First-principles data

With r²SCAN, we obtain for a Ga atom (bonded to 4 O; 3.09 Å from the defect) at interstitial H (charge -1; as H on metal; nearest metals Zn at 1.7 Å, In at 1.9 Å, Ga at 3.1 Å, Ga at 3.4 Å and Zn at 3.4 Å) in amorphous InGaZnO4 of low density (5.53 g/cm³) (remark: such values missed their lab check; a learned potential made the glass; usually not the lowest form at this charge) a ⁷¹Ga C_Q of -14.6 MHz and an EFG asymmetry parameter η of 0.58.
With RPBE//r²SCAN+rVV10, we obtain for the etch step (*O)3Si(OH) + HF(g) + HF(g) → (*O)3SiF + HF(g) + H2O(g) (HF replacing OH, with a second HF as the proton's relay) on a-SiO2, surface OH number density = 4.1 per nm² (at a site where one Si atom starts bonded to O at 1.60, O at 1.63, O at 1.64, O at 1.64 Å, 1.45 nm² cell) (remark: not checked against measurements; one patch of a glass that a learned potential made; one site of one small amorphous model; the surface is metastable, as it has a lower form) a total binding energy of the two co-adsorbed molecules before reaction (negative if bound) of -0.70 eV, a net reaction energy including product desorption, relative to the separated reactants of -0.34 eV, a reaction energy before product desorption, relative to the separated reactants of -1.12 eV and a combined desorption energy of the two gas-phase products of 0.78 eV.
Calculations on the reaction [I]* + Hf(NMe2)4 → NMe2* + [I]Hf(NMe2)3* (Hf(NMe2)4 = tetrakis(dimethylamido)hafnium) at a full inhibitor layer of iodoethane (bound by EtI → C2H4* + I* + ½ H2; 2.5 per nm²), less one molecule per cell, on clean Ru(0001) (1.57 nm² cell, gas at 10 Pa) with transition-state theory on optB88-vdW//r²SCAN+rVV10 (remark: not checked against measurements; with estimated vibrations) yield a lg(k/s⁻¹) for the reaction starting from the adsorbed state, 250 °C of 6.2.
Calculations on Mo(CO)6 adsorbed on Si(111), with one CH3 on each top Si atom (coverage 0.87 per nm², intact) with ωB97M-V//r²SCAN+rVV10 (remark: not checked against measurements) yield an E_slab+ads − E_slab − E_ads,free of -0.37 eV.
Calculations on MoOCl2* → MoCl2* + O* on Mo(111) with optB88-vdW//rev-vdW-DF2 (remark: the same calculation in rev-vdW-DF2 missed its lab check) yield an activation energy from the adsorbed reactant of 0.62 eV.
Calculations on RuO4 adsorbed on fluorinated monoclinic HfO2(-111), with 18.3 F per nm² (coverage 0.76 per nm², intact) with ωB97M-V//r²SCAN+rVV10 (remark: not checked against measurements; the surface is metastable, as it has a lower form; a bond of the surface opens) yield an E_slab+ads − E_slab − E_ads,free of -0.68 eV.